Ge, antimony-vacancy complex (Sb_Ge–v_Ge), at the measured lattice, charge -2, spin 1/2, about Cs symmetry, nucleus: Ge with 4 Ge at 2.45 to 2.49 Å, 4.3 Å from the atom with the most spin, mean of 2 alike by r2SCAN on HSE06 geometries (remark: probably depends on the cell's size; the isotropic part lacks core polarization) → isotropic ⁷³Ge hyperfine coupling a -8.26 MHz, axial ⁷³Ge hyperfine coupling b (A∥ = a + 2b) -2.06 MHz
rutile GeO2 [P42/mnm], Cr on Ge's site, charge +1, spin 1/2, about D2h symmetry, nucleus: Ge with 6 O at 1.86 to 1.90 Å, 2.89 Å from the atom with the most spin, mean of 2 alike by DFT-HSE06 (remark: the isotropic part lacks core polarization) → isotropic ⁷³Ge hyperfine coupling a -22.6 MHz, axial ⁷³Ge hyperfine coupling b (A∥ = a + 2b) -0.76 MHz